DFT results

At the r²SCAN level, HfMnRuPt (F-43m) shows a Fermi-level DOS projected onto Hf 5d orbitals (per eV per Hf atom) of 0.24, a Fermi-level DOS projected onto Mn 3d orbitals (per eV per Mn atom) of 0.093, a Fermi-level DOS projected onto Ru 4d orbitals (per eV per Ru atom) of 0.24 and a Fermi-level DOS projected onto Pt 5d orbitals (per eV per Pt atom) of 0.14. At the r²SCAN level, MnRhZr2 (P4/mmm) shows a Fermi-level DOS projected onto Zr 4d orbitals (per eV per Zr atom) of 0.79, a Fermi-level DOS projected onto Mn 3d orbitals (per eV per Mn atom) of 1.03 and a Fermi-level DOS projected onto Rh 4d orbitals (per eV per Rh atom) of 0.43. At the r²SCAN level, Cu3Zn13 (Amm2) shows a Fermi-level DOS projected onto Cu 3d orbitals (per eV per Cu atom) of 0.056 and a Fermi-level DOS projected onto Zn 3d orbitals (per eV per Zn atom) of 0.005. According to r²SCAN+rVV10, Pd3Te16V4 (C2/m) has a Fermi-level DOS projected onto Pd 4d orbitals (per eV per Pd atom) of 0.13, a Fermi-level DOS projected onto V 3d orbitals (per eV per V atom) of 0.75, a Fermi-level DOS projected onto Te 5s orbitals (per eV per Te atom) of 0.011 and a Fermi-level DOS projected onto Te 5p orbitals (per eV per Te atom) of 0.31. At the r²SCAN level, Al5Co4V (P4/mmm) shows a Fermi-level DOS projected onto V 3d orbitals (per eV per V atom) of 0.62, a Fermi-level DOS projected onto Co 3d orbitals (per eV per Co atom) of 0.20 and a Fermi-level DOS projected onto Al 3p orbitals (per eV per Al atom) of 0.064. According to r²SCAN, Hf3NiBe2Al3 (P-62m) has a Fermi-level DOS projected onto Hf 5d orbitals (per eV per Hf atom) of 0.51, a Fermi-level DOS projected onto Ni 3d orbitals (per eV per Ni atom) of 0.25 and a Fermi-level DOS projected onto Al 3p orbitals (per eV per Al atom) of 0.16. According to r²SCAN, AgBa2In (P4/mmm) has a Fermi-level DOS projected onto Ba 5d orbitals (per eV per Ba atom) of 0.47, a Fermi-level DOS projected onto Ag 4d orbitals (per eV per Ag atom) of 0.031, a Fermi-level DOS projected onto In 5s orbitals (per eV per In atom) of 0.040 and a Fermi-level DOS projected onto In 5p orbitals (per eV per In atom) of 0.92. At the r²SCAN level, KO8Ru4 (I4/m) shows a Fermi-level DOS projected onto Ru 4d orbitals (per eV per Ru atom) of 0.79 and a Fermi-level DOS projected onto O 2p orbitals (per eV per O atom) of 0.089. At the r²SCAN level, Li4RhIrGa2 (P-4m2) shows a Fermi-level DOS projected onto Rh 4d orbitals (per eV per Rh atom) of 0.47, a Fermi-level DOS projected onto Ir 5d orbitals (per eV per Ir atom) of 0.42, a Fermi-level DOS projected onto Ga 4s orbitals (per eV per Ga atom) of 0.052 and a Fermi-level DOS projected onto Ga 4p orbitals (per eV per Ga atom) of 0.45. At the r²SCAN level, La2MgPd3Zn4 (P-4m2) shows a Fermi-level DOS projected onto La 5d orbitals (per eV per La atom) of 0.97, a Fermi-level DOS projected onto La 4f orbitals (per eV per La atom) of 0.11, a Fermi-level DOS projected onto Pd 4d orbitals (per eV per Pd atom) of 0.14 and a Fermi-level DOS projected onto Zn 3d orbitals (per eV per Zn atom) of 0.007. At the r²SCAN level, Pt2SnU2 (P42/mnm) shows a Fermi-level DOS projected onto U 6d orbitals (per eV per U atom) of 0.46, a Fermi-level DOS projected onto U 5f orbitals (per eV per U atom) of 1.10, a Fermi-level DOS projected onto Pt 5d orbitals (per eV per Pt atom) of 0.10, a Fermi-level DOS projected onto Sn 5s orbitals (per eV per Sn atom) of 0.020 and a Fermi-level DOS projected onto Sn 5p orbitals (per eV per Sn atom) of 0.21. At the r²SCAN level, Ni15PdTi4 (P4/mmm) shows a Fermi-level DOS projected onto Ti 3d orbitals (per eV per Ti atom) of 0.22, a Fermi-level DOS projected onto Ni 3d orbitals (per eV per Ni atom) of 0.54 and a Fermi-level DOS projected onto Pd 4d orbitals (per eV per Pd atom) of 0.81. According to r²SCAN+rVV10, Ba2SbTe5Zn (Cmc21) has a Fermi-level DOS projected onto Ba 5d orbitals (per eV per Ba atom) of 0.037, a Fermi-level DOS projected onto Zn 3d orbitals (per eV per Zn atom) of 0.002, a Fermi-level DOS projected onto Sb 5s orbitals (per eV per Sb atom) of 0.15, a Fermi-level DOS projected onto Sb 5p orbitals (per eV per Sb atom) of 0.16, a Fermi-level DOS projected onto Te 5s orbitals (per eV per Te atom) of 0.009 and a Fermi-level DOS projected onto Te 5p orbitals (per eV per Te atom) of 0.30. According to r²SCAN, Cu8Pd (I4/mmm) has a Fermi-level DOS projected onto Pd 4d orbitals (per eV per Pd atom) of 0.16 and a Fermi-level DOS projected onto Cu 3d orbitals (per eV per Cu atom) of 0.098. At the r²SCAN level, Ti6ZnSn (Pm-3) shows a Fermi-level DOS projected onto Ti 3d orbitals (per eV per Ti atom) of 1.23, a Fermi-level DOS projected onto Zn 3d orbitals (per eV per Zn atom) of 0.029, a Fermi-level DOS projected onto Sn 5s orbitals (per eV per Sn atom) of 0.020 and a Fermi-level DOS projected onto Sn 5p orbitals (per eV per Sn atom) of 0.25. According to r²SCAN, Ca2UHfN4 (P2/m) has a Fermi-level DOS projected onto Ca 3d orbitals (per eV per Ca atom) of 0.24, a Fermi-level DOS projected onto U 6d orbitals (per eV per U atom) of 0.27, a Fermi-level DOS projected onto U 5f orbitals (per eV per U atom) of 0.85, a Fermi-level DOS projected onto Hf 5d orbitals (per eV per Hf atom) of 0.34 and a Fermi-level DOS projected onto N 2p orbitals (per eV per N atom) of 0.031. According to r²SCAN, Ag2CuF6Ga (P21/c) has a Fermi-level DOS projected onto Ag 4d orbitals (per eV per Ag atom) of 0.001, a Fermi-level DOS projected onto Cu 3d orbitals (per eV per Cu atom) of 1.98, a Fermi-level DOS projected onto Ga 4s orbitals (per eV per Ga atom) of 0.023, a Fermi-level DOS projected onto Ga 4p orbitals (per eV per Ga atom) of 0.011 and a Fermi-level DOS projected onto F 2p orbitals (per eV per F atom) of 0.029. At the r²SCAN level, Ag4Au5Pd (P-1) shows a Fermi-level DOS projected onto Pd 4d orbitals (per eV per Pd atom) of 0.33, a Fermi-level DOS projected onto Ag 4d orbitals (per eV per Ag atom) of 0.040 and a Fermi-level DOS projected onto Au 5d orbitals (per eV per Au atom) of 0.085. According to r²SCAN, Al4BaSr2 (Immm) has a Fermi-level DOS projected onto Ba 5d orbitals (per eV per Ba atom) of 0.67, a Fermi-level DOS projected onto Sr 4d orbitals (per eV per Sr atom) of 0.56 and a Fermi-level DOS projected onto Al 3p orbitals (per eV per Al atom) of 0.74. At the r²SCAN level, Ge3In6Ir5La7 (P-6) shows a Fermi-level DOS projected onto Ge 4p orbitals (per eV per Ge atom) of 0.61. According to r²SCAN, MoCu5 (P4/mmm) has a Fermi-level DOS projected onto Mo 4d orbitals (per eV per Mo atom) of 1.04 and a Fermi-level DOS projected onto Cu 3d orbitals (per eV per Cu atom) of 0.13. According to r²SCAN, NbRu5V6 (Cmmm) has a Fermi-level DOS projected onto Nb 4d orbitals (per eV per Nb atom) of 0.22, a Fermi-level DOS projected onto V 3d orbitals (per eV per V atom) of 1.36 and a Fermi-level DOS projected onto Ru 4d orbitals (per eV per Ru atom) of 0.47. According to r²SCAN, La2P2PtRh (P-6m2) has a Fermi-level DOS projected onto La 5d orbitals (per eV per La atom) of 0.22, a Fermi-level DOS projected onto La 4f orbitals (per eV per La atom) of 0.048, a Fermi-level DOS projected onto Rh 4d orbitals (per eV per Rh atom) of 0.34, a Fermi-level DOS projected onto Pt 5d orbitals (per eV per Pt atom) of 0.16 and a Fermi-level DOS projected onto P 3p orbitals (per eV per P atom) of 0.21. At the r²SCAN level, Ti4Ni3Ga (R-3m) shows a Fermi-level DOS projected onto Ti 3d orbitals (per eV per Ti atom) of 1.38, a Fermi-level DOS projected onto Ni 3d orbitals (per eV per Ni atom) of 0.66, a Fermi-level DOS projected onto Ga 4s orbitals (per eV per Ga atom) of 0.030 and a Fermi-level DOS projected onto Ga 4p orbitals (per eV per Ga atom) of 0.24. According to r²SCAN, Hf3Y2Zn2 (R3m) has a Fermi-level DOS projected onto Y 4d orbitals (per eV per Y atom) of 0.65, a Fermi-level DOS projected onto Hf 5d orbitals (per eV per Hf atom) of 0.55 and a Fermi-level DOS projected onto Zn 3d orbitals (per eV per Zn atom) of 0.012. At the r²SCAN level, ordered Sr0.5Ca0.5Mg3 (Amm2) shows a Fermi-level DOS projected onto Sr 4d orbitals (per eV per Sr atom) of 1.28 and a Fermi-level DOS projected onto Ca 3d orbitals (per eV per Ca atom) of 0.82. At the r²SCAN level, Fe5Hf6Rh (Immm) shows a Fermi-level DOS projected onto Hf 5d orbitals (per eV per Hf atom) of 0.31, a Fermi-level DOS projected onto Fe 3d orbitals (per eV per Fe atom) of 0.37 and a Fermi-level DOS projected onto Rh 4d orbitals (per eV per Rh atom) of 0.25. At the r²SCAN level, LaNi3Pd2 (P6/mmm) shows a Fermi-level DOS projected onto La 5d orbitals (per eV per La atom) of 0.25, a Fermi-level DOS projected onto La 4f orbitals (per eV per La atom) of 0.040, a Fermi-level DOS projected onto Ni 3d orbitals (per eV per Ni atom) of 0.97 and a Fermi-level DOS projected onto Pd 4d orbitals (per eV per Pd atom) of 0.22. According to r²SCAN, Ca5ZnGa4 (P4/mmm) has a Fermi-level DOS projected onto Ca 3d orbitals (per eV per Ca atom) of 0.36, a Fermi-level DOS projected onto Zn 3d orbitals (per eV per Zn atom) of 0.005, a Fermi-level DOS projected onto Ga 4s orbitals (per eV per Ga atom) of 0.038 and a Fermi-level DOS projected onto Ga 4p orbitals (per eV per Ga atom) of 0.53. According to r²SCAN, Rh4SrZn8 (I4/mmm) has a Fermi-level DOS projected onto Sr 4d orbitals (per eV per Sr atom) of 0.44, a Fermi-level DOS projected onto Rh 4d orbitals (per eV per Rh atom) of 0.44 and a Fermi-level DOS projected onto Zn 3d orbitals (per eV per Zn atom) of 0.011. According to r²SCAN, FePt6Zn5 (Immm) has a Fermi-level DOS projected onto Fe 3d orbitals (per eV per Fe atom) of 0.79, a Fermi-level DOS projected onto Pt 5d orbitals (per eV per Pt atom) of 0.19 and a Fermi-level DOS projected onto Zn 3d orbitals (per eV per Zn atom) of 0.007. At the r²SCAN level, CoLa8Rh3 (R-3m) shows a Fermi-level DOS projected onto La 5d orbitals (per eV per La atom) of 0.95, a Fermi-level DOS projected onto La 4f orbitals (per eV per La atom) of 0.082, a Fermi-level DOS projected onto Co 3d orbitals (per eV per Co atom) of 0.21 and a Fermi-level DOS projected onto Rh 4d orbitals (per eV per Rh atom) of 0.092.